Computed values

orthorhombic CaAg (001)/rhombohedral MgPSe3 (0001) stack by r2SCAN+rVV10 (remark: this method failed a lab check: work of separation) -> work of separation W_sep 1.41 J/m^2
CoAl (110) bonded to AlF3 (11−20) by r2SCAN+rVV10 (remark: this method failed a lab check: a work of adhesion's change between two substrates) -> work of separation W_sep 0.35 J/m^2, work of adhesion (lesser of the work of separation and twice the metal surface energy) 0.35 J/m^2, contact angle (CA) 150 deg
tetragonal Ga2AsP (100) [zincblende (110)]/cubic BaF2 (111) stack by r2SCAN+rVV10 -> work of separation W_sep 0.59 J/m^2, shortest interfacial contact distance 1.92 Å, interface dipole potential step ΔV 1.86 eV
hexagonal Ti2InN (0001)/tetragonal Ga2Te5 (100) stack by r2SCAN+rVV10 (remark: this method failed a lab check: work of separation) -> work of separation W_sep 2.55 J/m^2
P63/mmc PtSb(10-10) on Pnma ZrGe(110) by r2SCAN+rVV10 -> work of separation W_sep 1.70 J/m^2, shortest interfacial contact distance 2.54 Å, ΔΦ (PtSb relative to ZrGe) 0.59 eV
orthorhombic Zn2SnO4 (010) [spinel (110)]/cubic BAs (110) stack by r2SCAN+rVV10 -> work of separation W_sep 2.69 J/m^2, shortest interfacial contact distance 1.40 Å, interface dipole potential step ΔV -0.97 eV
P-6m2 InSe(0001) on Cmcm Al2TiO5(010) by r2SCAN+rVV10 -> work of separation W_sep 0.30 J/m^2, shortest interfacial contact distance 3.10 Å, interface dipole potential step ΔV 0.04 eV
tetragonal FePd (001)/hexagonal ZnO (11-20) stack by r2SCAN+rVV10 (remark: this method failed a lab check: work of separation) -> work of separation W_sep 1.96 J/m^2
P4/nmm SnO(001) on P-3m1 SnSe2(0001) by r2SCAN+rVV10 -> work of separation W_sep 0.23 J/m^2, shortest interfacial contact distance 3.74 Å, interface dipole potential step ΔV -0.95 eV
cubic LaSe (100)/orthorhombic Mg2SiO4 (100) stack by r2SCAN+rVV10 (remark: this method failed a lab check: work of separation) -> work of separation W_sep 0.73 J/m^2
orthorhombic CuTe (001)/cubic HfO2 (111) stack by r2SCAN+rVV10 (remark: this method failed a lab check: work of separation) -> work of separation W_sep 0.36 J/m^2
CsCl-type HoHg (110)/monoclinic Ni3Sn4 (001) stack by r2SCAN+rVV10 -> work of separation W_sep 2.27 J/m^2, shortest interfacial contact distance 2.47 Å, ΔΦ (HoHg relative to Ni3Sn4) -0.68 eV
C-type Dy2O3 (110)/InSe (0001) (P6_3/mmc) stack by r2SCAN+rVV10 -> work of separation W_sep 0.40 J/m^2, shortest interfacial contact distance 2.83 Å, interface dipole potential step ΔV -0.32 eV
cubic TiNiSn (100)/monoclinic Ga2O3 (100) stack by r2SCAN+rVV10 -> work of separation W_sep 0.88 J/m^2, shortest interfacial contact distance 2.30 Å, interface dipole potential step ΔV 0.07 eV
P42/nmc HgI2(001) on C2/m GaTe(20-1) by r2SCAN+rVV10 -> work of separation W_sep 0.16 J/m^2, shortest interfacial contact distance 3.69 Å, interface dipole potential step ΔV 0.03 eV
pyrite-type CuS2 (110)/tetragonal HgCdTe2 (100) [zincblende (110)] stack by r2SCAN+rVV10 (remark: this method failed a lab check: work of separation) -> work of separation W_sep 0.37 J/m^2
P4/mmm CoPt(100) on Fm-3m Cu(100) by r2SCAN+rVV10 -> work of separation W_sep 3.68 J/m^2, shortest interfacial contact distance 2.36 Å, ΔΦ (CoPt relative to Cu) 0.11 eV
tetragonal BaSrTi2O6 (110) [perovskite (100)]/tetragonal XeF2 (101) stack by r2SCAN+rVV10 -> work of separation W_sep 0.72 J/m^2, shortest interfacial contact distance 2.12 Å, interface dipole potential step ΔV 0.80 eV
P63/mmc Ti2AlC(0001) on I-42d ZnSnP2(110) by r2SCAN+rVV10 (remark: this method failed a lab check: work of separation) -> work of separation W_sep 3.35 J/m^2
Imma Zn2SnO4(001) [spinel (100)] on Pnnm RuSb2(010) by r2SCAN+rVV10 -> work of separation W_sep 1.28 J/m^2, shortest interfacial contact distance 1.99 Å, interface dipole potential step ΔV 0.14 eV
rutile IrO2 (101)/hexagonal Zr3Al3C5 (0001) stack by r2SCAN+rVV10 -> work of separation W_sep 3.64 J/m^2, shortest interfacial contact distance 1.76 Å, ΔΦ (IrO2 relative to Zr3Al3C5) 2.61 eV
Os (0001) bonded to TiO2-terminated SrTiO3 (001) by r2SCAN+rVV10 (remark: this method failed a lab check: a work of adhesion's change between two substrates) -> work of separation W_sep 1.75 J/m^2, work of adhesion (lesser of the work of separation and twice the metal surface energy) 1.75 J/m^2, contact angle (CA) 121 deg
hexagonal WS2 (0001)/rhombohedral SrNiF6 (11-20) stack by r2SCAN+rVV10 -> work of separation W_sep 0.37 J/m^2, shortest interfacial contact distance 2.83 Å, interface dipole potential step ΔV -2.17 eV
cubic LuPd (110)/monoclinic As2Se3 (010) stack by r2SCAN+rVV10 (remark: this method failed a lab check: work of separation) -> work of separation W_sep 1.87 J/m^2